Within HSE06, Ge2Ta2Ti (P4/mbm, No. 127) is found to have a calculated bandgap energy of 0.00 eV.